DFT results

1. SnS-type SnGeSeTe monolayer with an upper Ge–Se sublayer and a lower Sn–Te sublayer, displacement oriented along the diagonal, cell and atoms relaxed: DFT (PBEsol) (remark: not checked against measurements; the gap closes away from the polar form, so it's sensitive to the k-mesh) E − E_polar 30.06 meV per 4-atom cell